First-principles data

Compound & Case & Theory & Remark & Result \\
\hline
wurtzite GaN & gallium self-interstitial complexed with an indium-on-gallium substitution, charge +3, atom: N with 3 Ga at 1.92 to 1.94 Å and 1 In at 2.10 Å, 2.1 Å from the defect & PBEsol ΔSCF on r2SCAN geometries & such values missed their lab check & core-level N 1s binding-energy shift (relative to the perfect crystal) 0.81 eV \\
a Si vacancy near the interface of HfO2/SiO2 on Si0.75Ge0.25(001) strained to Si & 1.6 Å into the Si0.75Ge0.25 from interface 4, the lower (001) face of Si0.75Ge0.25 against SiO2, at a site bonded to 4 Si & DFT-HSE06 & one site in one model & net spin moment (charge state -1) 1 μB; shortest distance across the vacancy, Si-Si (charge state -1) 3.23 Å; largest Hirshfeld spin of one atom, on Si (charge state -1) 0.24 μB \\
interstitial H near the interfaces of Hf₀.₅Zr₀.₅O₂ over SiO₂ on Si(001) & 0.7 Å into the amorphous SiO2 from interface 2, the first interface of SiO2 with Hf0.5Zr0.5O2, bonded to 1 O at charge +1, bonded to 1 Hf + 1 Zr at charge -1 & DFT-HSE06 & one site in one model; its depth differs with its charge; this method missed its lab check & transition level above valence band of Si (+1/-1) 0.55 eV; transition level below conduction band of Si (+1/-1) 0.58 eV; transition level above valence band of amorphous SiO2 (+1/-1) 4.07 eV; transition level below conduction band of amorphous SiO2 (+1/-1) 3.40 eV; transition level above valence band of amorphous Hf0.5Zr0.5O2 (+1/-1) 3.65 eV; transition level below conduction band of amorphous Hf0.5Zr0.5O2 (+1/-1) 1.66 eV \\
a rearranged form of bare monoclinic ZrO2(001), after adsorbing 0.9 HF per nm² & 1.07 nm² cell & r2SCAN+rVV10 & - & mean Bader charge before the modification (surface O bonded to 1 H of the added atoms) -1.27 e; mean Bader charge after the modification (surface O bonded to 1 H of the added atoms) -1.29 e; mean length of the intact back bonds to Zr before the modification (surface O bonded to 1 H of the added atoms) 1.993 Å; mean length of the intact back bonds to Zr after the modification (surface O bonded to 1 H of the added atoms) 2.177 Å \\